Simulation summary

According to transition-state theory on PBEsol with r2SCAN+rVV10's prefactor, a single Mn atom adsorbed at the B step edge (triangular microfacet) of Cu(111) (remark: the same calculation in r2SCAN+rVV10 missed its lab check on barriers) has a rate per path of descending the step by a hop (25 °C) of 320 s⁻¹, a rate per path of descending the step by a hop (100 °C) of 30000 s⁻¹, a rate per path of descending the step by a hop (250 °C) of 5.1e+06 s⁻¹ and a rate per path of descending the step by a hop (400 °C) of 8.9e+07 s⁻¹.